Computed values

[r²SCAN+rVV10] α-cristobalite SiO2(101) surface with 4.9 single silanol groups per nm², band of the Si-O stretch of OH bonded to Si (mixed with the bend of OH bonded to Si; motion of the slab's own bonds; one mode per cell) at the reacting site before the step Hf-O-H* + Zr(NMe2)4 → Hf-O-Zr(NMe2)3* + HNMe2 (earlier: HfCl4 binds at O-H and loses Cl as HCl, then H2O replaces the grafted group's Cl with OH, releasing HCl (three times)), simulation cell of 1.6 nm² (remark: not checked against measurements): infrared intensity per cell for polarization perpendicular to the surface = 60 km/mol
[PBEsol] β-Si3N4(0001) with surface densities of 6.0 nm⁻² for NH2 and 6.0 nm⁻² for NH, band of the antisymmetric N-H stretch of weakly hydrogen-bonded NH2 bonded to Hf and Si (the lower in wavenumber of 2 such; one mode per cell) at the reacting site after the step N-HfCl2(NH2)* + NH3 → N-HfCl(NH2)2* + HCl (earlier: HfCl4 binds at N-H and loses Cl as HCl, then NH3 replaces the grafted group's Cl with NH2, releasing HCl), simulation cell of 1.5 nm² (remark: not checked against measurements; the product may have lower forms; rough, from few k-points): integrated IR absorption intensity per cell, summed over both in-plane polarisations = 110 km/mol